Simulation summary

* W2O3(BO3)2 [R-3c]: r²SCAN+rVV10 energy gain upon hole self-trapping 0.91 eV, self-trapped hole level depth 2.23 eV
* tetragonal Mo₃P [I4̄2m, no. 121]: r²SCAN+rVV10 heat of formation -0.4 eV atom⁻¹
* monoclinic SiC [P2₁, no. 4]: G₀W₀@r²SCAN theoretical min. direct gap (G0W0, incl. SOC) 3.69 eV, theoretical G₀W₀+SOC gap difference E_g(direct) − E_g(fundamental) 0.07 eV
* trigonal LiNi₁₆IrO₁₈ [P3̄1m, no. 162]: r²SCAN+U cell volume per atom 9 Å3/atom
* monoclinic AgReTe₄ [P2₁/c, no. 14]: r²SCAN+rVV10 heat of formation 0.0 eV atom⁻¹
* tetragonal Zn₁₅PtTe₁₆ [I4̄2m, no. 121], (110) face: DFT (r2SCAN) (remark: on the Zn3PtTe4 side of (110), nearest to Pt) energy barrier for dissociating gaseous H₂ on the surface (r²SCAN) 0.23 eV, r²SCAN transition state energy for dissociative chemisorption of H₂ 0.23 eV
* rhombohedral Mn₂FeNbO₆ [R3, no. 146]: r²SCAN+U+rVV10 magnetization M 0.0 μB per atom
* tetragonal MgTiVO₄ [P4₁22, no. 91], (001) face: DFT (r2SCAN) adsorption energy of the undissociated CH₄ molecule with the r²SCAN meta-GGA -0.26 eV
* skippenite (Bi₂TeSe₂): r²SCAN+rVV10 crystal density 7.55 g/cm³, decomposition energy (negative if stable) 41 meV/atom, cohesive energy per atom 2.95 eV atom⁻¹; vs measured: density = 7.94 g/cm³ (skippenite, calculated from X-ray cell)
* cubic CeHfO₄ [Fd3̄m, no. 227]: DFT (r2SCAN) compression modulus 227 GPa
* Ta2CS2 [P63mc]: r²SCAN+rVV10 sliding barrier ΔE_slide 1.63 meV/Å², energy barrier for interlayer sliding at the more resistant gap if two exist 1.63 meV/Å²
* tetragonal PtInSn [P4/mbm, no. 127], (110) face: RPBE DFT (RPBE) adsorption energy for C* 3.75 eV, E_ads of CH₃ (RPBE) 0.86 eV, energy of adsorption of C minus that of CH₃ using the Hammer–Hansen–Nørskov revised PBE (RPBE) functional 2.90 eV
* triclinic Ti₂GeO₆ [P1̄, no. 2]: DFT (r2SCAN) shear modulus 37 GPa, modulus of elasticity in tension 95 GPa
* monoclinic Cd₂ScTaO₆ [P2₁/c, no. 14], neutral oxygen monovacancy (VO), in the oxygen-rich limit: DFT (r2SCAN) formation energy E_f 4.9 eV
* tetragonal Pt₃Sn [I4/mmm, no. 139]: DFT (r2SCAN) shear modulus 35 GPa, modulus of elasticity in tension 100 GPa
* tetragonal KTi₄GeO₂Te₂ [P4mm, no. 99]: DFT (r2SCAN) compression modulus 54 GPa